First-principles data

Task: estimate the r²SCAN result for the intrinsic I2 fault on the (0001) plane in SiC in P6_3mc, no. 186 (repeat distance 50 Å) (remark: not checked against measurements).
Answer: computed narrowing of the energy gap Eg 0.334 eV, VBM shift relative to the perfect crystal 0.041 eV and ΔEc relative to the perfect crystal (positive = higher in energy) -0.293 eV

Task: estimate the TASK on r²SCAN geometries result for the (0001) extrinsic stacking fault in InAs in P6_3mc, no. 186 (repeat distance 53 Å) (remark: not checked against measurements; a shift away from the gap comes only from the repetition).
Answer: computed narrowing of the energy gap Eg 0.017 eV, VBM shift relative to the perfect crystal -0.005 eV and ΔEc relative to the perfect crystal (positive = higher in energy) -0.022 eV

Q: What does TASK on r²SCAN geometries give for the anti-phase boundary on the (110) plane in ZnSe in F-43m, no. 216 (rigidly shifted along the boundary plane from the ideal structure, periodicity 30 Å) (remark: not checked against measurements)?
A: The computed narrowing of the energy gap Eg is 1.686 eV, the VBM shift relative to the perfect crystal is 0.828 eV and the ΔEc relative to the perfect crystal (positive = higher in energy) is -0.858 eV.

Task: estimate the r²SCAN result for the coherent twin boundary on (111) in ZnTe in F-43m (a rotation twin, under 2% tensile biaxial strain in the plane, repeated every 35 Å) (remark: not checked against measurements; a shift away from the gap comes only from the repetition).
Answer: computed narrowing of the energy gap Eg -0.013 eV, VBM shift relative to the perfect crystal -0.006 eV and ΔEc relative to the perfect crystal (positive = higher in energy) 0.007 eV

Task: estimate the TASK on r²SCAN geometries result for the (10-10) IDB* in BeO in P6_3mc, no. 186 (2% in-plane biaxial tension (strain), periodic images 30 Å apart) (remark: not checked against measurements; a shift away from the gap comes only from the repetition).
Answer: computed narrowing of the energy gap Eg -0.011 eV, VBM shift relative to the perfect crystal -0.007 eV and ΔEc relative to the perfect crystal (positive = higher in energy) 0.004 eV

Task: estimate the r²SCAN result for the intrinsic I2 fault on the (0001) plane in InN in P6_3mc, no. 186 (repeat distance 52 Å) (remark: not checked against measurements).
Answer: computed narrowing of the energy gap Eg 0.058 eV, VBM shift relative to the perfect crystal 0.038 eV and ΔEc relative to the perfect crystal (positive = higher in energy) -0.020 eV

Q: What does HSE06 on r²SCAN geometries give for the three-layer (111) twin lamella in AlSb in F-43m, no. 216 (both boundaries taken together, periodic images 54 Å apart) (remark: not checked against measurements)?
A: The computed narrowing of the energy gap Eg is 0.019 eV, the VBM shift relative to the perfect crystal is 0.018 eV, the ΔEc relative to the perfect crystal (positive = higher in energy) is -0.001 eV and the computed Eg without the fault is 1.767 eV.

Task: estimate the HSE06 on r²SCAN geometries result for the (11-20) IDB* in CdS in P6_3mc, no. 186 (repeat distance 30 Å) (remark: not checked against measurements; a shift away from the gap comes only from the repetition).
Answer: computed narrowing of the energy gap Eg -0.012 eV, VBM shift relative to the perfect crystal 0.009 eV and ΔEc relative to the perfect crystal (positive = higher in energy) 0.021 eV

Q: What does r²SCAN give for the antiphase boundary on (110) in GaAs in F-43m (after sliding sideways from the ideal structure, under 3% tensile strain along the plane's normal, counting the work against that constant stress, repeated every 31 Å) (remark: not checked against measurements)?
A: The computed narrowing of the energy gap Eg is 0.225 eV, the VBM shift relative to the perfect crystal is 0.163 eV and the ΔEc relative to the perfect crystal (positive = higher in energy) is -0.062 eV.

Q: What does HSE06 on r²SCAN geometries give for the intrinsic I2 fault on the (0001) plane in ZnO in P6_3mc, no. 186 (repeat distance 47 Å) (remark: may be wrong, to judge by measurements)?
A: The computed narrowing of the energy gap Eg is 0.064 eV, the VBM shift relative to the perfect crystal is 0.035 eV and the ΔEc relative to the perfect crystal (positive = higher in energy) is -0.028 eV.

Task: estimate the r²SCAN result for the intrinsic I2 fault on the (0001) plane in GaN in P6_3mc, no. 186 (εxx = εyy = −2% with x and y in the plane, one per 47 Å in a periodic cell) (remark: not checked against measurements).
Answer: computed narrowing of the energy gap Eg 0.042 eV, VBM shift relative to the perfect crystal 0.019 eV and ΔEc relative to the perfect crystal (positive = higher in energy) -0.024 eV

Task: estimate the r²SCAN result for the three-layer (111) twin lamella in BAs in F-43m, no. 216 (both boundaries taken together, periodic images 50 Å apart) (remark: not checked against measurements; a shift away from the gap comes only from the repetition).
Answer: computed narrowing of the energy gap Eg -0.006 eV, VBM shift relative to the perfect crystal 0.034 eV and ΔEc relative to the perfect crystal (positive = higher in energy) 0.041 eV